Compound & Symmetry & Case & Functional & Remark & Result \\
\hline
Mg$_{3}$Y$_{3}$AuCu$_{2}$ & No. 189 & - & DFT-r2SCAN & - & heat of formation -0.38 eV per atom \\
Mg$_{3}$ScAlSiO$_{8}$ & No. 8 & - & DFT-PBEsol & - & conduction-band effective mass 0.41 mₑ \\
In$_{2}$PAs & No. 31 & (110) slab, 8.2 Å thick layer & DFT-r2SCAN & - & theoretical band gap 1.01 eV \\
Ca$_{3}$PdAg$_{2}$ & No. 123 & V$_\text{Ca}^{0}$ (14-fold site), pure-element reservoirs, 24-atom supercell & PET-MAD-S 1.6 (machine-learned potential) & - & E$_{form}$ 1.58 eV \\
SrCuNiP$_{2}$ & No. 119 & Co$_\text{Ni}$, 1/5 substitution & DFT (LDA) & - & electronic DOS in a window of about ±0.4 eV centered on the Fermi energy 0.395 states/eV per atom \\
WGe$_{2}$ & No. 139 & - & DFT (LDA) & - & theoretical band gap 0.00 eV \\
Ta$_{2}$AlC MAX phase & - & Fe$_\text{Al}$, 1/8 substitution & DFT-r2SCAN & doubtful & total magnetization of the cell 3.578 μ_B \\
Y$_{2}$TeS & No. 194 & (11$\bar{2}$0) slab, 4.0 Å thick layer & DFT-PBEsol & - & work function Φ 3.62 eV \\